{"compound": "clean W(110) surface", "system": "surface W atom (bonded to 10 W, and to Ti of the adsorbate; level with the adsorbate-free surface's top heavy atom; one of 2 alike) beside the adsorbed product of the step TiCl3* → TiCl2* + Cl* (earlier: TiCl4 dissociates at its bond to Cl), at a coverage of 0.88/nm²", "method": "PBEsol ΔSCF on r2SCAN+rVV10 geometries", "remark": "its lab check passed, but had no case like this; the product may have lower forms", "binding energy of the W 4f7/2 photoemission line (zero at the Fermi level, calibrated using one measured line) [eV]": 30.89, "W 4f7/2 binding energy shift relative to the substrate peak [eV]": -0.50}
{"compound": "acetylacetone (enol) adsorbed on GaN(10-10), with one NH2 on each top Ga and one H on each top N", "system": "coverage 1.01 per nm², intact", "method": "RPBE-D3//r2SCAN+rVV10", "remark": "not checked against measurements; at best metastable, as a reacted form is lower in r2SCAN+rVV10", "ΔE_ads (negative means binding) [eV]": -0.52}
{"compound": "short-circuited metal-ferroelectric-metal capacitor with (001)-oriented Pca21 Hf₀.₅Zr₀.₅O₂ and RuAl(110) electrodes", "system": "10-cation-plane slab with ordered cations, RuAl in the CsCl structure epitaxially strained to the slab, atomically abrupt contacts, no domain walls, zero of polarization at cubic fluorite", "method": "r2SCAN+rVV10", "remark": "not checked against measurements", "second in-plane principal strain ε_2 of the electrode lattice-matched to the film (tension positive) [%]": 1.6, "first principal strain ε_1 of the electrode lattice-matched to the film (tension positive) [%]": 3.4}
{"compound": "gaseous Co(CO)(NO)(PMe3)", "system": "name: carbonyl(nitrosyl)(trimethylphosphine)cobalt", "method": "G0W0@ωB97X-D3(BJ)//ωB97X-D3(BJ)", "remark": "not checked against measurements; spin-contaminated", "binding energy of occupied level 37, counted from the highest, with levels of like energy grouped [eV]": 24.9, "binding energy of occupied level 38, counted from the highest, with levels of like energy grouped [eV]": 33.4, "binding energy of occupied level 39, counted from the highest, with levels of like energy grouped [eV]": 34.3}
{"compound": "m-ZrO₂", "system": "Mg(Zr)–Y(Zr) center, charge 0, spin 1/2, about C1 symmetry, nucleus: Zr with 7 O at 2.06 to 2.32 Å, 2.32 Å from the atom with the most spin", "method": "r2SCAN on HSE06 geometries", "remark": "the isotropic part is numerically unsure by about 3 MHz; the isotropic part lacks core polarization; in a test radical the isotropic part was over 25% off the all-electron value", "isotropic component of the ⁹¹Zr hyperfine tensor [MHz]": 4.26}
{"compound": "intermetallic RuAl", "space_group": "Pm3̄m", "system": "Re diffusion by exchange with a vacancy, starting from an Re_Ru–V_Ru pair, whose minimum-energy arrangement puts Re on the Al sublattice", "method": "r2SCAN", "Q_Bader(Re), lowest-energy state [e]": -0.19, "Re magnetic moment in the lowest-energy configuration [μ_B]": 0, "defect-induced volume change upon relaxation, lowest-energy state [Å3]": 2.2, "closest Re-Ru contact in the lowest-energy structure [angstrom]": 2.47, "closest Re-Al contact in the lowest-energy structure [angstrom]": 2.70}
{"compound": "interstitial indium near the interface between amorphous HfO₂ and the underlying amorphous In₃GaZn₂O₈", "system": "1.0 Å into the amorphous HfO2 from interface 1, bonded to 4 O at charge +3, bonded to 1 In + 3 O at charge +1", "method": "TASK", "remark": "one site in one model; includes a wider rearrangement of the stack; not converged with the cell's size; the same calculation in HSE06 missed its lab check", "effective correlation energy U for defect charge q = +2 [eV]": -0.50}
{"compound": "amorphous In-Ga-Zn oxide (In:Ga:Zn = 2:1:2)", "system": "O atom (bonded to 1 In, 1 Ga and 2 Zn; 2.95 Å from the defect) at an O vacancy holding one H (charge +1; as H on metal; the missing O was bonded to 2 Ga and 1 Zn; nearest metals Ga at 1.7 Å, Zn at 2.1 Å, Ga at 2.8 Å, Zn at 2.9 Å and In at 3.4 Å)", "method": "r2SCAN", "remark": "such values missed their lab check; a learned potential made the glass; includes a lasting rearrangement of the glass; the sign means little, as η is near 1", "¹⁷O QCC (C_Q) [MHz]": 2.35, "asymmetry η_Q of the quadrupole coupling tensor": 0.95}
{"compound": "atomic P on the TiN(100) surface", "system": "phosphorus coverage of 1.4 nm⁻², most stable position", "method": "RPBE on rescaled rev-vdW-DF2 geometries", "remark": "the same calculation in rev-vdW-DF2 missed its lab check on pure metals", "adsorption energy of P relative to gas-phase PH₃ − 3/2 H₂ (negative = exothermic) [eV]": 0.27}
{"compound": "the reaction Rh(EtCp)(CO)2* → Rh(EtCp)(CO)* + CO* on Rh(111) precovered with 7.6 CO per nm²", "system": "1.57 nm² cell", "method": "optB88-vdW//rev-vdW-DF2", "remark": "the same calculation in rev-vdW-DF2 missed its lab check on clean surfaces' barriers", "activation barrier relative to the adsorbed reactant [eV]": 0.06, "coverage-induced shift of the transition-state energy from its clean-surface value, both relative to the gas phase [eV]": 0.37}
{"compound": "gallium arsenide GaAs", "system": "Os(Ga) defect, charge 0, spin 1/2, about C3v symmetry, nucleus: Ga with 4 As at 2.45 Å, 7.96 Å from the atom with the most spin, mean of 3 alike", "method": "r2SCAN on HSE06 geometries", "remark": "sensitive to the k-mesh", "N↑ − N↓ in the atom's Voronoi cell [electrons]": 0.005}
{"compound": "the reaction Ru(CH2CHCH2)2(cod)* → Ru(CH2CHCH2)(cod)* + CH2CHCH2* on Ru(0001) precovered with 7.5 O per nm²", "system": "1.59 nm² cell, cod: 1,5-cyclooctadiene", "method": "optB88-vdW//rev-vdW-DF2", "remark": "the same calculation in rev-vdW-DF2 missed its lab check on clean surfaces' barriers; the saddle is mainly another motion than the bond's breaking; the clean surface's value is doubtful", "coverage-induced shift of the transition-state energy from its clean-surface value, both relative to the gas phase [eV]": 0.50}